## TaMgSrBaO₆ (F4̄3m), Zr substituting for Sr, 1/4 substitution
r2SCAN+SOC results
remark: doubtful: it includes the strain energy of another functional's geometry
substitutional energy: -4.20 eV

## NbWAl6 (C2/m), neutral Al vacancy (next to 8 Al, 3 Nb and 1 W), 24-atom cell, from the pure elements
r2SCAN meta-GGA results
E_form: 1.49 eV

## In₂Ni₆C (Fm3̄m), (111) slab, 17.3 Å slab
DFT-LDA results
DOS near E_F (about ±0.2 eV): 0.610 states/eV per atom

## Al₃PtCo₂Zr₃ (P6̄2m)
r2SCAN meta-GGA results
ΔH_f: -0.71 eV per atom

## Rh2Ni3 (Immm), (001) surface, 6.4 Å film
r2SCAN meta-GGA results
mean nearest-neighbour distance: 2.474 Å
height difference between the highest and lowest nuclei in the film: 4.935 Å
shortest interatomic distance d_min: 2.467 Å

## CdKFr₂F₆ (I4/m), neutral F monovacancy (site 2 of 2), 30-atom cell, μ_i = μ_i(pure element)
HSE06 hybrid DFT results
remark: doubtful: it includes the strain energy of another functional's geometry
E_form: -0.36 eV

## SnMgSi₂O₆ (R3), freestanding sheet, 2L
rev-vdW-DF2 results
electron effective mass: 1.05 m₀

## Ru2CoNiAl4 (P4/mmm), neutral Co vacancy, 32-atom cell
DFT (PBEsol) results
remark: doubtful: the average over energy may be far from the value at the Fermi level itself, and can even change the other way
DOS near E_F (about ±0.4 eV): 0.340 states/eV per atom

## ordered Ga₀.₈₇₅Al₀.₁₂₅As (Fmm2), Zn substituting for Ga (site 2 of 3), 1/14 substitution
r2SCAN meta-GGA results
remark: doubtful
substitutional energy: 0.71 eV

## CsCl-type TcV, (110) slab, 10.6 Å slab
r2SCAN+SOC results
DOS near E_F (about ±0.2 eV): 0.655 states/eV per atom

## Zn₂AuLa (Cmcm), (001) slab, 6.8 Å slab
HSE06 hybrid DFT results
DOS near E_F (about ±0.2 eV): 0.436 states/eV per atom

## Ni₂IrSb₆ (P3̄1m), Pt substituting for Ni, 1/6 substitution
HSE06 hybrid DFT results
DOS near E_F (about ±0.4 eV): 0.245 states/eV per atom

## strontium trisulfide (P4̄2₁m), (100) slab, 16.6 Å slab
r2SCAN meta-GGA results
valence band maximum below the vacuum level: 5.45 eV

## Ni₂Ca₅Sr₃S₁₂ (R32)
DFT (PBEsol) results
electron effective mass: 0.52 m₀

## B2 PtSc, (110) slab, 9.2 Å slab
PET-OMAD-S (machine-learned potential) results
specific surface energy: 1.22 J m-2

## Ca8Pd6CuAg (Fmm2)
r2SCAN meta-GGA results
DOS near E_F (about ±0.4 eV): 0.338 states/eV per atom
formation energy referenced to the Pmm2 phases of Ca₄Pd₃Cu and Ca₄Pd₃Ag: 0.860 meV per atom